Simulation summary

* Os (0001) on top of MoN (10$\bar{1}$0): r2SCAN+rVV10 reversible work per unit area to separate the interface into two free surfaces 3.62 J/m², work of adhesion (capped at twice the metal surface energy) 3.62 J/m², contact angle 90.3 °, interfacial separation 1.88 Å
* film of hexagonal BN (0001) on trigonal Mg$_3$Sb$_2$ (10$\bar{1}$1): r2SCAN+rVV10 work per unit area to separate the interface into two free surfaces 0.314 J/m², smallest cross-interface atomic separation 2.57 Å, interface dipole potential step ΔV -0.856 eV
* rhombohedral AlF$_3$ (01$\bar{1}$2) on orthorhombic TcP$_3$ (100): r2SCAN+rVV10 with HSE06 band edges valence band offset of AlF$_3$ with respect to TcP$_3$ -6.33 eV, conduction band offset of AlF$_3$ with respect to TcP$_3$ 3.46 eV
* orthorhombic RuAs$_2$ (010) on tetragonal ZnCN$_2$ (110), fit 2: r2SCAN+rVV10 with HSE06 band edges valence band offset of RuAs$_2$ with respect to ZnCN$_2$ 1.19 eV, conduction band offset of RuAs$_2$ with respect to ZnCN$_2$ -2.73 eV
* α-Ge$_3$N$_4$ (10$\bar{1}$0) on cubic Ge (110): r2SCAN+rVV10 with HSE06 band edges valence band offset of Ge$_3$N$_4$ with respect to Ge -1.38 eV, conduction band offset of Ge$_3$N$_4$ with respect to Ge 1.77 eV
* monoclinic AlWO$_4$ (20$\bar{1}$) on cubic ZnSe (110): r2SCAN+rVV10 with HSE06 band edges valence band offset of AlWO$_4$ with respect to ZnSe -1.71 eV, conduction band offset of AlWO$_4$ with respect to ZnSe -1.73 eV
* film of hexagonal BN (0001) on hexagonal MoSe$_2$ (0001), fit 2: r2SCAN+rVV10 work per unit area to separate the interface into two free surfaces 0.353 J/m², smallest cross-interface atomic separation 3.47 Å, interface dipole potential step ΔV -0.198 eV
* film of tetragonal V$_3$B$_2$ (100) on hexagonal Pd$_2$Ge (10$\bar{1}$1): r2SCAN+rVV10 work per unit area to separate the interface into two free surfaces 4.15 J/m², smallest cross-interface atomic separation 2.11 Å, V$_{CPD}$ -0.897 eV
* MgBr$_2$/GaS bilayer: HSE06 with r2SCAN's spin-orbit shift calculated E$_g$(GaS) 3.30 eV, calculated E$_g$(MgBr$_2$) 5.90 eV
* tetragonal Ba$_2$ZnN$_2$ (110) on tetragonal ZnSnP$_2$ (101): r2SCAN+rVV10 with HSE06 band edges valence band offset of Ba$_2$ZnN$_2$ with respect to ZnSnP$_2$ -0.548 eV, conduction band offset of Ba$_2$ZnN$_2$ with respect to ZnSnP$_2$ -1.08 eV
* Pm-3m BaZrO3(100) on P4/nmm NdSF(001): r2SCAN+rVV10 with HSE06 band edges (remark: 4f levels left out) valence band offset of BaZrO$_3$ with respect to NdSF -1.71 eV, conduction band offset of BaZrO$_3$ with respect to NdSF 0.919 eV
* Ag4Cd3Sn (Pmma), compare: mixture: PBEsol against the same mixture relaxed again PBEsol decomposition energy ΔE$_{decomp}$ (compound minus competing-phase mixture) 28 meV/atom
* ferroelectric orthorhombic HfO$_2$ (110) on rhombohedral Al$_2$O$_3$ (01$\bar{1}$2): r2SCAN+rVV10 with HSE06 band edges valence band offset of HfO$_2$ with respect to Al$_2$O$_3$ 0.288 eV, conduction band offset of HfO$_2$ with respect to Al$_2$O$_3$ -1.87 eV
* body-centered cubic Nb (110)/B3 AlSb (110): r2SCAN+rVV10 with HSE06 band edges (remark: this method failed a lab check: a barrier's change between two metals on one substrate) Schottky barrier Φ$_n$ 0.804 eV, Schottky barrier Φ$_p$ 0.750 eV
* Ir (111) on top of NaCl (001): r2SCAN+rVV10 (remark: this method failed a lab check: a work of adhesion's change between two substrates) reversible work per unit area to separate the interface into two free surfaces 0.480 J/m², work of adhesion (capped at twice the metal surface energy) 0.475 J/m², contact angle 147 °
* P-6m2 WC(10-10) on P63/mmc Er(10-10), fit 2: r2SCAN+rVV10 work per unit area to separate the interface into two free surfaces 4.09 J/m², smallest cross-interface atomic separation 2.21 Å, V$_{CPD}$ 1.95 eV